SrCa3Sc2Ag8Ge6 [Fmm2] by PET-MAD-S 1.6 (machine-learned potential) -> formation energy per atom -0.35 eV/atom